DFT results

ωB97X-D3(BJ) run on gaseous HfCl4(CO)⁺, doublet, cation of: carbonyltetrachlorohafnium finished: Hirshfeld charge on Hf = 0.69 e, least positive chlorine partial atomic charge (Hirshfeld) = -0.06 e, maximum Hirshfeld partial charge among the Cl atoms = 0.10 e, q_Hirshfeld(CO) = 0.26 e, Hirshfeld spin population on the Hf atom = 0.00, minimum Hirshfeld atomic spin population ρs(Cl) = 0.00